DFT results

hcp Pb in P63/mmc
functional: DFT-PBE
net magnetic moment μ: 0.00 μB per atom